| formula | theory | position of the ²E level [eV] | Stokes shift of the quartet T2 excited state [eV] | luminescence energy [eV] |
|---|---|---|---|---|
| Mo³⁺-doped Cs2NaInCl6 | Our DFT code and PySCF (periodic CASCI) | 1.184 | 0.617 | 1.184 |
| Cr³⁺ in Cs2KScF6 at P = 8 GPa | VASP and PySCF (embedded CASSCF) | 2.443 | 0.297 | 1.613 |